DFT results

Q: What does optB88-vdW//rev-vdW-DF2 give for the reaction N2H4* → 2 NH2* on Rh(111) precovered with 2.0 CH2CHCH2 per nm² (1.01 nm² cell) (remark: the same calculation in rev-vdW-DF2 missed its lab check on clean surfaces' barriers)?
A: The transition-state energy relative to the adsorbed reactant is 0.31 eV, the E_a of the reverse step, with the products adsorbed apart as the reference is 1.76 eV and the difference in gas-referenced transition-state energy between the covered and clean surfaces (covered − clean) is 0.28 eV.

Task: estimate the rev-vdW-DF2 result for SiFCH3* dissociation to CH3* + SiF* on Si-terminated WSi2(112) (tetragonal phase) (remark: this method missed its lab check).
Answer: transition-state energy relative to the adsorbed reactant 1.21 eV

Task: estimate the rev-vdW-DF2 result for the reaction CF3C(O)2CHC(CF3)O* → hfac* + O* on Ru(0001) (hfac: hexafluoroacetylacetonate) (remark: this method missed its lab check).
Answer: transition-state energy relative to the adsorbed reactant 0.25 eV

Q: What does RPBE//rev-vdW-DF2 give for the surface reaction CHNH2* → CNH2* + H* on the Ni-terminated δ-Ni2Si(100) surface (axes b < a < c)?
A: The transition-state energy relative to the adsorbed reactant is 0.67 eV.

Task: estimate the RPBE//rev-vdW-DF2 result for the reaction MoO(OH)* → MoO* + OH* on Si-terminated Mo3Si(110).
Answer: transition-state energy relative to the adsorbed reactant 0.76 eV

Task: estimate the RPBE//rev-vdW-DF2 result for CH3CH2CH2C* → CH3CH2CHC* + H* on W(110).
Answer: transition-state energy relative to the adsorbed reactant 0.53 eV

Task: estimate the r2SCAN+rVV10//rev-vdW-DF2 result for the reaction chain-C6* → CCCCC* + C* on Ru/Si-terminated CsCl-type RuSi(110) (chain-C6: a chain of bare carbon atoms) (remark: the same calculation in rev-vdW-DF2 missed its lab check; the surface itself rearranges; a much lower path may exist).
Answer: transition-state energy relative to the adsorbed reactant 2.15 eV

Task: estimate the RPBE//rev-vdW-DF2 result for scission of surface-bound CH3NH into surface-bound CH3 and NH on the Al/Ni termination of NiAl(110).
Answer: transition-state energy relative to the adsorbed reactant 1.75 eV